Computed values

Kᵢ in 2H-molybdenum(IV) selenide (#194) was studied in r2SCAN+rVV10, where its net atomic charge of K from Bader analysis, defect charge state +1 equals 0.73 e.
K on Al's site in AlSb (F-43m) was studied in r2SCAN+rVV10, where its net atomic charge of K from Bader analysis, defect charge state 0 equals 0.71 e and its net atomic charge of K from Bader analysis, defect charge state -2 equals 0.70 e.
Kᵢ in zinc-blende boron nitride was studied in DFT (r2SCAN) (remark: this charge state isn't settled), where its net atomic charge of K from Bader analysis, defect charge state -1 equals 0.49 e.